Compound; Theory; Remark; 0 K thermochemical limit for the reaction [eV]
gas-phase dissociative electron attachment e⁻ + Pd(allyl)(OH) → Pd(OH)⁻ + allyl; r2SCAN-D4//ωB97X-D3(BJ); not checked against measurements; 1.53
gas-phase electron-impact dissociative ionization TaOCl + e⁻ → Cl⁺ + TaO + 2e⁻; B2GP-PLYP-D3(BJ)//ωB97X-D3(BJ); "not checked against measurements; a ground state's spin is unsure; lacks the spin-orbit correction"; 17.35
gas-phase dissociative electron attachment e⁻ + AlH2(NHMe) → AlH2⁻ + NHMe; PBE0-D3(BJ)//ωB97X-D3(BJ); not checked against measurements; 3.12
dissociative electron attachment to gas-phase RuClBr3 yielding RuBr3⁻ + Cl; ωB97M-V//ωB97X-D3(BJ); not checked against measurements; -1.49
gas-phase dissociative ionization e⁻ + Zr(MeCp)Me(OMe) → ZrMe(OMe) + MeCp⁺ + 2 e⁻; B2GP-PLYP-D3(BJ)//ωB97X-D3(BJ); "not checked against measurements; a ground state's spin is unsure"; 12.70
the gas-phase dissociative electron attachment e⁻ + CF2ClBr → CF2Br⁻ + Cl; CCSD(T)//ωB97X-D3(BJ); not checked against measurements; 1.12
HfCl4⁻ formation through loss of neutral CO in DEA to gaseous HfCl4(CO); ωB97M-V//ωB97X-D3(BJ); not checked against measurements; -0.95
gas-phase dissociative electron attachment e⁻ + GeH3(tBu) → GeH3 + tBu⁻; B2GP-PLYP-D3(BJ)//ωB97X-D3(BJ); not checked against measurements; 3.13